BaMg₂Si₂ in I4/mmm / DFT (r2SCAN) / total magnetic moment per atom: 0.0 μ_B/atom
SrGaH5 in R-3c / r2SCAN+rVV10 / total magnetic moment per atom: 0.0 μ_B/atom
ThTeO₅ in C2/c / DFT (r2SCAN) / total magnetic moment per atom: 0.0 μ_B/atom
Er₃TlB in Pm-3m / DFT (r2SCAN) (remark: 4f moments left out) / total magnetic moment per atom: 0.0 μ_B/atom
Y₃Ru₄Zn₂Sn₅ in Immm / DFT (r2SCAN) / total magnetic moment per atom: 0.0 μ_B/atom
rock-salt AgCl / vdW-DF-cx / total magnetic moment per atom: 0.0 μ_B/atom
SbSI in C2/m / optB86b-vdW / total magnetic moment per atom: 0.0 μ_B/atom
AgIr₂S₄ in Fd-3m / DFT-PBEsol / total magnetic moment per atom: 0.0 μ_B/atom
CaBiS₂Cl in C2/m / r2SCAN+rVV10 / total magnetic moment per atom: 0.0 μ_B/atom
MgIr4Al3 in P4/mmm / DFT-PBEsol / total magnetic moment per atom: 0.0 μ_B/atom
AcTeSe in P4/nmm / r2SCAN+rVV10 / total magnetic moment per atom: 0.0 μ_B/atom
Li₃NiIr₃Si in R-3m / DFT (r2SCAN) / total magnetic moment per atom: 0.0 μ_B/atom